Nd-doped wurtzite GaN with Nd on 4.17% of cation sites, 0 GPa, one Ga46Nd2N48 quasirandom supercell, lowest of the unconstrained ferroelectric switching paths found, 48 formula units
functional: LDA
remark: not checked against measurements
barrier height for polarization switching: 110.4 meV per formula unit

polar o-phase of HfO2 (Pca2₁), (101)-oriented film under +1% epitaxial (biaxial) strain, coherent polarization switching through the tetragonal phase
functional: LDA
remark: not checked against measurements
barrier height for polarization switching: 73.2 meV per formula unit
c-axis spontaneous polarization, half the polarization change on switching: 54.6 μC/cm2

Sc-doped wurtzite GaN with Sc on 58.3% of cation sites, 0 GPa, one Sc28Ga20N48 quasirandom supercell, lowest of the unconstrained ferroelectric switching paths found, 48 formula units
functional: r²SCAN+rVV10
remark: not checked against measurements
barrier height for polarization switching: 24.0 meV per formula unit

Hf0.5Zr0.5O2 in the polar orthorhombic phase (space group Pca2_1, No. 29) with uncompensated V_O on 1.56% of O sites, zero stress, single Hf16Zr16O63 SQS, homogeneous polarization switching via the tetragonal phase
functional: r²SCAN+rVV10
remark: not checked against measurements
barrier height for polarization switching: 61.1 meV per formula unit
energy difference between the reversed and initial states at fixed dopant positions: -0.3 meV per formula unit
c-axis spontaneous polarization, half the polarization change on switching: 54.8 μC/cm2

calcium-doped HfO2 in the polar Pca2_1 phase, Ca on 3.12% of cation sites with compensating V_O on 1.56% of O sites, (001)-oriented film at -2% epitaxial strain, biaxial, one Hf31CaO63 special quasirandom structure, uniform switching in which polar layers become spacers and vice versa
functional: r²SCAN
remark: not checked against measurements
barrier height for polarization switching: 80.7 meV per formula unit
energy difference between the reversed and initial states at fixed dopant positions: 23.5 meV per formula unit
c-axis spontaneous polarization, half the polarization change on switching: 54.3 μC/cm2

HfO2 in the polar orthorhombic phase (space group Pca2_1, No. 29) with uncompensated V_O on 3.12% of O sites, zero stress, Hf32O62 supercell, lowest-energy unconstrained polarization switching path found for 32 formula units
functional: HSE06 on r²SCAN+rVV10 geometries
remark: not checked against measurements; may be too low; a path that begins at a vacancy wasn't tried
barrier height for polarization switching: 70.6 meV per formula unit

scandium-doped Hf0.5Zr0.5O2 in the polar Pca2_1 phase, Sc on 6.25% of cation sites with compensating V_O on 1.56% of O sites, biaxially strained (+2%) (111) film, single Hf15Zr15Sc2O63 SQS, coherent polarization reversal through the tetragonal structure
functional: r²SCAN
remark: not checked against measurements
barrier height for polarization switching: 34.0 meV per formula unit
energy difference between the reversed and initial states at fixed dopant positions: 7.1 meV per formula unit
c-axis spontaneous polarization, half the polarization change on switching: 42.6 μC/cm2

polar Pca2₁ phase of Hf0.5Zr0.5O2 with 6.25 cat.% Al and 6.25 cat.% Ta, stress-free, single Hf14Zr14Al2Ta2O64 special quasirandom structure, collective polarization reversal through the Pbcm intermediate with oxygen crossing the cation planes
functional: GGA-PBEsol
remark: not checked against measurements
barrier height for polarization switching: 144.0 meV per formula unit
energy difference between the reversed and initial states at fixed dopant positions: 2.9 meV per formula unit
c-axis spontaneous polarization, half the polarization change on switching: 73.5 μC/cm2

wurtzite GaN in which Mg replaces 12.5% of the cations and 4.17% of the N sites are left vacant for charge compensation, zero stress, single Ga42Mg6N46 SQS, homogeneous polarization switching via the nonpolar h-BN-like phase
functional: r²SCAN+rVV10
remark: not checked against measurements
barrier height for polarization switching: 355.6 meV per formula unit
energy difference between the reversed and initial states at fixed dopant positions: 7.7 meV per formula unit

polar orthorhombic (Pca21) Hf0.5Zr0.5O2 with Ti on 6.25% of the cation sites, (001) film at +2% biaxial strain, one quasi-random Hf15Zr15Ti2O64 cell, lowest unconstrained path found for polarization reversal in 32 formula units
functional: r²SCAN+rVV10
remark: not checked against measurements; the path passes a structure below both polar states; its saddle is one of uniform reversal
barrier height for polarization switching: 6.0 meV per formula unit

Ge-doped, O-deficient polar orthorhombic Pca2_1 ZrO2 with Ge on 6.25% of cation sites and uncompensated vacancies on 3.12% of O sites, zero stress, single Zr30Ge2O62 SQS cell, homogeneous polarization switching with polar and spacer layers interchanged
functional: HSE06 on r²SCAN+rVV10 geometries
remark: not checked against measurements
barrier height for polarization switching: 46.2 meV per formula unit

chromium-doped Hf0.5Zr0.5O2 in the polar Pca2_1 phase, Cr on 6.25% of cation sites with compensating V_O on 1.56% of O sites, stress-free, single Hf15Zr15Cr2O63 special quasirandom structure, collective polarization reversal through the Pbcm intermediate with oxygen crossing the cation planes
functional: r²SCAN+rVV10
remark: not checked against measurements
barrier height for polarization switching: 187.9 meV per formula unit
energy difference between the reversed and initial states at fixed dopant positions: 28.5 meV per formula unit
c-axis spontaneous polarization, half the polarization change on switching: 73.7 μC/cm2